Computed values

According to optB88-vdW, Sr3Au2Sn4 [C2/m] has an E_f of -0.6 eV/atom. According to DFT-HSE06, Zn5SeTe4 [I-4m2] has an E_f of -0.7 eV/atom. According to WC, Zr4InGeN2 [P-6m2] (remark: doubtful: it includes the strain energy of another functional's geometry) has an E_f of -1.4 eV/atom. At the WC level, RuCoNi2 [P-6m2] (remark: doubtful: it includes the strain energy of another functional's geometry) shows an E_f of 0.1 eV/atom.